Computed values

InGaZnO4 in the amorphous state, O atom (bonded to 2 In and 1 Ga at 1.80 to 2.12 Å), defect-free, melt-quenched sample 3 by HSE06 on r2SCAN geometries (remark: such values missed their lab check; a learned potential made the glass) => ¹⁷O QCC (C_Q) 6.49 MHz